First-principles data

At the DFT (r2SCAN) level, Tl2PbGeI6 (R3) shows a calculated lowest direct bandgap of 1.88 eV.

According to DFT (r2SCAN), CsCaPd2H4 (P4/mmm) has a net spin moment of 0.00 μB per atom.